Calculated properties

| crystal | case | theory | Al–P(leaving group) Wiberg bond index | partial charge on the central Al from IAO population analysis [e] | net atomic charge of the leaving P from IAO population analysis [e] |
|---|---|---|---|---|---|
| intermediate, acid hydrolysis of Al-P in AlCl2(H2O)-PH2 by H3O⁺ (aq), AlP cluster model | 3 further explicit waters, etchant at 1 mol/L, hydrolysis; at this point: with the bond whole and no new group other than water on the metal | ωB97M-V/SMD//B3LYP-D4 | 0.48 | 1.10 | 0.24 |